Crystal & Case & Method & Remark & Result \\
\hline
bare TiN(100) & bis(ethylcyclopentadienyl)ruthenium adsorbed on a full inhibitor layer of 1,2-ethanedithiol (bound by ethanedithiol → C2H5S2* + ½ H2; 3.4 per nm²), 1.78 nm² cell, gas at 10 Pa & transition-state theory on r2SCAN+rVV10 & not checked against measurements; the reference layer relaxed to a lower form; with estimated vibrations & log10 of the equilibrium fractional coverage by the intact molecule at 250 °C, ignoring reactions -6.8 \\
non-crystalline HfO$_2$ with 6.7 surface OH groups per square nanometer & reaction O-H* + Hf(NMe2)4 → O-Hf(NMe2)3* + HNMe2 (Hf(NMe2)4 = tetrakis(dimethylamido)hafnium) at a full inhibitor layer of 1-hexyne (bound by BuCCH + OH* → C6H9* + H2O; 5.0 per nm²), lateral cell area 1.19 nm², under 10 Pa of gas & transition-state theory on optB88-vdW//r2SCAN+rVV10 & not checked against measurements; from a constrained structure, not a true saddle; one patch of a glass that a learned potential made; with estimated vibrations & log10 of the rate constant from the adsorbed state in s⁻¹ at 250 °C -45.1 \\
amorphous SiO2 with 4.1 OH per nm² & MoO2Cl2 adsorbed on a full inhibitor layer of benzoic acid (bound by PhCOOH + OH* → C7H5O2* + H2O; 3.4 per nm²), less one molecule per cell,, 1.45 nm² cell & transition-state theory on rev-vdW-DF2//r2SCAN+rVV10 & not checked against measurements; one patch of a glass that a learned potential made; the slab has a lower form; with estimated vibrations & Arrhenius parameter E$_a$ of molecular desorption at 400 °C 0.76 eV \\
bare Cu(111) & reaction Ir(MeCp)(chd) → C12H14Ir* + H* (by C-H scission; Ir(MeCp)(chd) = (1,3-cyclohexadiene)(methylcyclopentadienyl)iridium), 0.88 nm² cell, gas at 10 Pa & transition-state theory on r2SCAN+rVV10 & this method missed its lab check on sticking probabilities; assumes that the H is carried off; with estimated vibrations & log₁₀ of the net reaction rate per surface site (s⁻¹) at 150 °C, side reactions ignored -0.6; log₁₀ of the net reaction rate per surface site (s⁻¹) at 250 °C, side reactions ignored -0.7; log₁₀ of the net reaction rate per surface site (s⁻¹) at 350 °C, side reactions ignored -0.7; log₁₀ of the net reaction rate per surface site (s⁻¹) at 450 °C, side reactions ignored -0.7 \\
pristine Ru(0001) & reaction C7H15F3NSi* → CH2* + C6H13F3NSi* at a full inhibitor layer of (dimethylamino)dimethyl(3,3,3-trifluoropropyl)silane (bound by SiMe2(C2H4CF3)(NMe2) → SiC7H15NF3* + ½ H2; 1.9 per nm²), lateral cell area: 1.57 nm² & transition-state theory on r2SCAN+rVV10 & this method missed its lab check on layers' densities and losses; the products may lie far above their lowest places; with estimated vibrations & log10 of the reverse rate constant in s⁻¹ at 250 °C 7.4 \\
pristine W(110) & reaction [C4H9S]* + Ru(EtCp)2 → EtCp* + [C4H9S]Ru(EtCp) (Ru(EtCp)2 = bis(ethylcyclopentadienyl)ruthenium) at a full inhibitor layer of butanethiol (bound by BuSH → C4H9S* + ½ H2; 6.1 per nm²), less one molecule per cell,, lateral cell area: 1.48 nm² & optB88-vdW//r2SCAN+rVV10 & not checked against measurements; from a constrained structure, not a true saddle; the reference layer relaxed to a lower form & apparent activation energy relative to the separated reactants 5.60 eV; ΔE‡ (from the adsorbed state) 6.39 eV \\